r²SCAN+rVV10 predicts that the (010) surface of BaMg2Se3 (space group Immm) (ending in BaMg2Se3 over BaMg2Se3) has a surface energy of 0.50 J/m2.